DFT results

MoCo5 intermetallic (space group R-3c), neutral antisite cobalt on the molybdenum sublattice, molybdenum-rich, 36 atoms/cell by SevenNet-0 (machine-learned potential) -> formation enthalpy 0.63 eV
sodium yttrium scandium selenide Na2YScSe4 (space group P2/m), neutral antisite yttrium on the sodium sublattice (site 1 of 2), supercell size: 32 atoms, reference: pure elements by PET-OMat-S+D3(BJ) (machine-learned potential) -> formation enthalpy -0.63 eV
titanium tin sulfide TiSn3S8 (space group R-3m), neutral titanium interstitial, supercell size: 24 atoms, reference: pure elements by DFT (LDA) (remark: doubtful: it includes the strain energy of another functional's geometry) -> formation enthalpy -4.07 eV
LaScNi10 intermetallic (space group Pmmm), neutral interstitial boron atom, supercell size: 24 atoms, reference: pure elements by hybrid DFT (HSE06) (remark: doubtful: it includes the strain energy of another functional's geometry) -> formation enthalpy 0.67 eV
barium vanadium tin fluoride BaVSnF6 (space group P1), neutral fluorine vacancy (site 6 of 6), supercell size: 27 atoms, reference: pure elements by DFT (PBEsol) -> formation enthalpy 4.39 eV
Sr2MnFeO6 (space group P4/mmm), neutral Mn-on-Fe antisite, 40-atom cell, from the pure elements by r2SCAN+rVV10 -> formation enthalpy -1.49 eV
gallium aluminum antimonide GaAlSb2 (space group C222), neutral antimony vacancy (site 2 of 2), supercell size: 24 atoms, reference: pure elements by WC (remark: doubtful: it includes the strain energy of another functional's geometry) -> formation enthalpy 2.96 eV
AsB5Ga2N6 (space group Cm), neutral nitrogen vacancy (site 5 of 6), supercell size: 42 atoms, reference: pure elements by optB88-vdW (remark: doubtful: it includes the strain energy of another functional's geometry) -> formation enthalpy 2.70 eV
C3Hf6N4Zr (space group C2/m), neutral carbon vacancy (site 2 of 2), supercell size: 42 atoms, reference: pure elements by DFT (PBEsol) -> formation enthalpy 1.37 eV
MgLa2Au3Ga4 intermetallic (space group P-4m2), neutral interstitial carbon atom, supercell size: 30 atoms, reference: pure elements by AM05 (remark: doubtful: it includes the strain energy of another functional's geometry) -> formation enthalpy 1.87 eV
Sr4HfO6 (space group R-3c), neutral H interstitial, 44-atom cell, from the pure elements by DFT (PBEsol) -> formation enthalpy 2.00 eV
SrPt2ZnIn intermetallic (space group I-4m2), neutral antisite indium on the strontium sublattice, supercell size: 25 atoms, reference: pure elements by DFT (r2SCAN) -> formation enthalpy 2.07 eV
tantalum vanadium molybdenum carbide TaVMoC2 (space group R3m), neutral antisite molybdenum on the vanadium sublattice, supercell size: 35 atoms, reference: pure elements by hybrid DFT (HSE06) (remark: doubtful: it includes the strain energy of another functional's geometry) -> formation enthalpy 1.35 eV
GeO8Sc4 (space group C2/m), neutral oxygen vacancy (next to 2 Ge and 1 Sc), supercell size: 26 atoms, reference: pure elements by MS1 (remark: doubtful: it includes the strain energy of another functional's geometry) -> formation enthalpy 4.42 eV
NbMo2Se6, neutral Nb-on-Mo antisite (site 2 of 2) in a sheet, 27-atom cell, from the pure elements by hybrid DFT (HSE06) (remark: doubtful: it includes the strain energy of another functional's geometry) -> formation enthalpy -0.60 eV
LaPd7 intermetallic (space group Fm-3m), neutral lanthanum interstitial, palladium-rich, 32 atoms/cell by DFT (PBEsol) (remark: doubtful) -> formation enthalpy 5.85 eV
strontium platinum hydride Sr2PtH4 (space group I4/mmm), neutral platinum vacancy, supercell size: 35 atoms, reference: pure elements by PET-OMat-S (machine-learned potential) -> formation enthalpy 2.05 eV
MgPd2As (space group Pnma), neutral Mg-on-As antisite, 32-atom cell, from the pure elements by PET-MAD-S 1.6 (machine-learned potential) -> formation enthalpy 0.42 eV
HfMnPd14 intermetallic (space group P4/mmm), neutral antisite hafnium on the palladium sublattice (site 2 of 5), supercell size: 32 atoms, reference: pure elements by optB88-vdW (remark: doubtful: it includes the strain energy of another functional's geometry) -> formation enthalpy -3.03 eV
Mg5Y (space group R32), neutral Mg vacancy (next to 10 Mg and 2 Y), 24-atom cell, Mg-rich by DFT (PBEsol) -> formation enthalpy 0.99 eV
indium aluminum antimonide InAl5Sb6 (space group P3m1), neutral aluminum interstitial, supercell size: 48 atoms, reference: pure elements by DFT (PBEsol) -> formation enthalpy 1.99 eV
indium aluminum arsenide In2AlAs3 (space group P63mc), neutral indium interstitial, supercell size: 36 atoms, reference: pure elements by PET-OMAD-S (machine-learned potential) -> formation enthalpy 1.96 eV
NbIr2Rh (space group P4/mmm), neutral Ir-on-Nb antisite, 32-atom cell, from the pure elements by PET-MAD-S 1.6 (machine-learned potential) -> formation enthalpy 3.37 eV
Ca3Cu4Si2 (space group C2/m), neutral Si-on-Cu antisite (next to 2 Cu and 1 Si), 27-atom cell, from the pure elements by PET-OMat-S (machine-learned potential) -> formation enthalpy -0.73 eV